2H β-GaSe, selenium-site sodium, 1 in 16 by LDA (remark: doubtful: it includes the strain energy of another functional's geometry) → substitution energy E_sub 1.83 eV